Calculated properties

Q: What does r2SCAN give for the (110) surface of CoPtCuAl5 (space group P4mm) (6.0 Å film)?
A: The surface energy γ is 1.5 J m-2.

Task: estimate the SG4 result for the (001) Au₆Ag₅Ge surface (space group Immm, No. 71) (12.2 Å film) (remark: doubtful: the k-mesh, or the interpolation on it, may be too coarse).
Answer: density of states N(E) averaged over approximately E_F ± 0.2 eV 0.267 states/eV per atom